Computed values

Formula	Space group	Functional	N(E) within ~0.4 eV of EF [states/eV per atom]
rhombohedral As8Au3Ni	R-3	DFT-HSE06	0.349